First-principles data

Mn2MgO4 in Imma
functional: r2SCAN+U
E_f: -2.3 eV atom⁻¹